First-principles data

With r2SCAN meta-GGA, we obtain for intermetallic V₃Ni₂Rh₃ (Immm, #71) an elastic constant (C44) of 152 GPa, an elastic constant (C55) of 127 GPa and an elastic constant (C66) of 118 GPa.

Calculations on C₁₂H₂₈N₆NiS₂ (P1̄, #2) with r2SCAN+rVV10 yield an elastic constant (C11) of 18.2 GPa, an elastic constant (C12) of 10.6 GPa, an elastic constant (C13) of 7.2 GPa, an elastic constant (C22) of 24.7 GPa, an elastic constant (C23) of 6.6 GPa and an elastic constant (C33) of 21.1 GPa.

With r2SCAN+rVV10, we obtain for calcium gallium iodide (CaGa₂I₈) (C2/m, #12) (remark: elastically unstable) an elastic constant (C46) of -2.9 GPa.

With r2SCAN+U, we obtain for Be₃Mn₄Si₃O₁₂S (P4̄3n, #218) an elastic constant (C11) of 171 GPa, an elastic constant (C12) of 95.5 GPa and an elastic constant (C44) of 55.0 GPa.

With r2SCAN meta-GGA, we obtain for Ca2AgWO6 (P21/c) (remark: elastically unstable) an elastic constant (C11) of 182 GPa, an elastic constant (C12) of 95.6 GPa, an elastic constant (C13) of 76.0 GPa, an elastic constant (C22) of 205 GPa, an elastic constant (C23) of 95.3 GPa and an elastic constant (C33) of 244 GPa.

Calculations on Ag4ZrS4 (I-42m) with r2SCAN meta-GGA yield an elastic constant (C11) of 87.2 GPa, an elastic constant (C12) of 42.2 GPa, an elastic constant (C13) of 38.0 GPa, an elastic constant (C33) of 44.8 GPa, an elastic constant (C44) of 9.2 GPa and an elastic constant (C66) of 29.1 GPa.

Calculations on Ag2InGaO4 (P-3m1) with r2SCAN meta-GGA yield an elastic constant (C11) of 198 GPa, an elastic constant (C12) of 89.0 GPa, an elastic constant (C13) of 85.4 GPa, an elastic constant (C33) of 384 GPa, an elastic constant (C44) of 10.6 GPa and an elastic constant (C14) of -1.6 GPa.

Calculations on silver nickel rhodium oxide (Ag₂Ni₂RhO₆) (C2/m, #12) with r2SCAN+U yield an elastic constant (C11) of 197 GPa, an elastic constant (C12) of 77.9 GPa, an elastic constant (C13) of 55.5 GPa, an elastic constant (C22) of 170 GPa, an elastic constant (C23) of 59.4 GPa and an elastic constant (C33) of 260 GPa.

With r2SCAN meta-GGA, we obtain for manganese silicide (Mn₈Si) (Fmm2, #42) an elastic constant (C11) of 147 GPa, an elastic constant (C12) of 46.2 GPa, an elastic constant (C13) of 67.3 GPa, an elastic constant (C22) of 126 GPa, an elastic constant (C23) of 76.2 GPa and an elastic constant (C33) of 106 GPa.

With r2SCAN meta-GGA, we obtain for Sc2MgGaC (P4/mmm) an elastic constant (C11) of 215 GPa, an elastic constant (C12) of 44.4 GPa, an elastic constant (C13) of 47.0 GPa, an elastic constant (C33) of 160 GPa, an elastic constant (C44) of 67.0 GPa and an elastic constant (C66) of 68.9 GPa.

With r2SCAN meta-GGA, we obtain for CuCoGeS₄ (Imma, #74) an elastic constant (C11) of 197 GPa, an elastic constant (C12) of 48.0 GPa, an elastic constant (C13) of 74.6 GPa, an elastic constant (C22) of 194 GPa, an elastic constant (C23) of 76.2 GPa and an elastic constant (C33) of 171 GPa.

Calculations on SrZnIrO5 (C2/c) with r2SCAN meta-GGA (remark: elastically unstable) yield an elastic constant (C44) of -5.0 GPa, an elastic constant (C55) of 63.9 GPa, an elastic constant (C66) of -9.8 GPa, an elastic constant (C15) of 58.8 GPa, an elastic constant (C25) of 19.6 GPa and an elastic constant (C35) of -6.0 GPa.

Calculations on cerium rhodium arsenide (CeRhAs) (Pnma, #62) with r2SCAN meta-GGA yield an elastic constant (C11) of 113 GPa, an elastic constant (C12) of 55.1 GPa, an elastic constant (C13) of 72.7 GPa, an elastic constant (C22) of 171 GPa, an elastic constant (C23) of 150 GPa and an elastic constant (C33) of 210 GPa.

Calculations on TlHg5Cl11 (C2/m) with r2SCAN+rVV10 yield an elastic constant (C11) of 28.4 GPa, an elastic constant (C12) of 12.4 GPa, an elastic constant (C13) of 14.0 GPa, an elastic constant (C22) of 28.4 GPa, an elastic constant (C23) of 9.5 GPa and an elastic constant (C33) of 40.9 GPa.

With r2SCAN meta-GGA, we obtain for palladium indium telluride (Pd₆InTe₂) (P6̄2m, #189) an elastic constant (C11) of 166 GPa, an elastic constant (C12) of 126 GPa, an elastic constant (C13) of 116 GPa, an elastic constant (C33) of 120 GPa and an elastic constant (C44) of 18.2 GPa.

With r2SCAN meta-GGA, we obtain for Y₆AuSe₂S₃ (C2/m, #12) an elastic constant (C46) of 21.1 GPa.

Calculations on Ta₂O₃(SO₃)₂ (P2₁/c, #14) with r2SCAN meta-GGA yield an elastic constant (C46) of 1.2 GPa.

With r2SCAN meta-GGA, we obtain for yttrium bismuth oxide (YBiO₄) (P2/c, #13) an elastic constant (C11) of 281 GPa, an elastic constant (C12) of 80.8 GPa, an elastic constant (C13) of 105 GPa, an elastic constant (C22) of 211 GPa, an elastic constant (C23) of 88.6 GPa and an elastic constant (C33) of 251 GPa.

With r2SCAN+rVV10, we obtain for C₂₂H₂₀N₂O₈ (P1̄, #2) an elastic constant (C45) of 2.9 GPa, an elastic constant (C46) of 0.9 GPa and an elastic constant (C56) of -1.7 GPa.

Calculations on Ca2Ni2Cu (Immm) with r2SCAN meta-GGA yield an elastic constant (C11) of 129 GPa, an elastic constant (C12) of 68.1 GPa, an elastic constant (C13) of 32.2 GPa, an elastic constant (C22) of 115 GPa, an elastic constant (C23) of 41.3 GPa and an elastic constant (C33) of 105 GPa.

Calculations on Ca2Au3Zn (Cm) with r2SCAN meta-GGA yield an elastic constant (C44) of 23.7 GPa, an elastic constant (C55) of 26.6 GPa, an elastic constant (C66) of 23.5 GPa, an elastic constant (C15) of 6.8 GPa, an elastic constant (C25) of 19.0 GPa and an elastic constant (C35) of 6.8 GPa.

With r2SCAN meta-GGA, we obtain for zirconium nitride (Zr₄N₅) (C2/m, #12) an elastic constant (C11) of 352 GPa, an elastic constant (C12) of 111 GPa, an elastic constant (C13) of 164 GPa, an elastic constant (C22) of 438 GPa, an elastic constant (C23) of 118 GPa and an elastic constant (C33) of 380 GPa.

Calculations on melilite-type Eu₂MnSi₂O₇ with r2SCAN+U yield an elastic constant (C11) of 142 GPa, an elastic constant (C12) of 85.1 GPa, an elastic constant (C13) of 58.9 GPa, an elastic constant (C33) of 136 GPa, an elastic constant (C44) of 34.3 GPa and an elastic constant (C66) of 44.6 GPa.

With r2SCAN meta-GGA, we obtain for intermetallic RhZn₈ (I4/mmm, #139) an elastic constant (C11) of 161 GPa, an elastic constant (C12) of 72.0 GPa, an elastic constant (C13) of 111 GPa, an elastic constant (C33) of 137 GPa, an elastic constant (C44) of 63.8 GPa and an elastic constant (C66) of 32.6 GPa.